DFT results

crystal, space group, case, functional, remark, result
4H-SiC, P63mc, P on C's site next to interstitial N, HSE, shallow levels aren't counted, highest charge state in which the defect is stable 2 e; minimum stable charge 0 e
monoclinic hafnia, "P2_1/c, no. 14", La atom occupying a Hf lattice site adjacent to a C atom occupying an O lattice site, HSE, the host may rearrange around C_O–La_Hf(+5); C_O–La_Hf(+5) may not be converged; shallow levels aren't counted, highest charge state in which the defect is stable 5 e
diamond cubic silicon, -, native Si interstitial adjacent to a substitutional As dopant, HSE, shallow levels aren't counted, highest charge state in which the defect is stable 3 e
α-gallium nitride, -, native Ga interstitial adjacent to a B atom occupying a Ga lattice site, HSE, B_Ga–Ga_i(+3) has rearranged away from the named sites; shallow levels aren't counted, highest charge state in which the defect is stable 3 e
alpha-tin monoxide, "P4/nmm, no. 129", H interstitial defect adjacent to a F atom occupying an O lattice site, HSE, shallow levels aren't counted, highest charge state in which the defect is stable 2 e; minimum stable charge 0 e
α-aluminum oxide, -, Zn atom occupying an Al lattice site adjacent to a Ga atom occupying an Al lattice site, HSE, shallow levels aren't counted, highest charge state in which the defect is stable 1 e
monoclinic gallium(III) oxide, -, native Ga interstitial, HSE, shallow levels aren't counted, highest charge state in which the defect is stable 3 e; minimum stable charge 1 e
zincblende aluminum arsenide, -, Al monovacancy adjacent to a Si atom occupying an Al lattice site, HSE, Si_Al–v_Al can rearrange into a lower defect; shallow levels aren't counted, highest charge state in which the defect is stable 1 e; minimum stable charge -2 e